Simulation summary

formula & symmetry & system & functional & average nearest-neighbor distance ⟨dNN⟩ [Å] & film thickness measured between the outermost atomic centers [Å] & shortest interatomic contact [Å] \\
\hline
AgLaZn2(001) surface & #62 & 10.2 Å slab & r2SCAN & 2.720 & 8.420 & 2.555 \\
Co2Fe3Mn(100) surface & #65 & 7.9 Å slab & r2SCAN & 2.429 & 6.431 & 2.383 \\
InNb8(100) surface & #139 & 9.8 Å slab & r2SCAN & 2.738 & 8.176 & 2.628 \\
Br2Cl4Rb2V(101) surface & #139 & 11.5 Å slab & r2SCAN & 2.608 & 8.948 & 2.295 \\
Al2Mo3Ti3(10-10) surface & #155 & 4.1 Å slab & r2SCAN & 2.489 & 2.699 & 2.386 \\
BaO3Ti(001) surface & #11 & 6.3 Å slab & HSE06 & 1.975 & 4.137 & 1.715 \\
Hf2AgCu & P4mm & (110) surface, 9.4 Å film & r2SCAN & 2.730 & 7.184 & 2.615 \\
LuAgTe2 & P-421m & (101) surface, 7.7 Å film & HSE06 & 2.819 & 6.506 & 2.728 \\
AlV5(100) surface & #65 & 4.3 Å slab & r2SCAN & 2.438 & 2.295 & 2.376 \\
C2InSiZr4(11-20) surface & #187 & 6.6 Å slab & r2SCAN & 2.296 & 4.971 & 2.138 \\
As2GaPd7(100) surface & #139 & 7.9 Å slab & r2SCAN & 2.481 & 6.294 & 2.432 \\
alpha-SiZr(110) surface & #62 & 8.3 Å slab & r2SCAN & 2.557 & 8.075 & 2.367 \\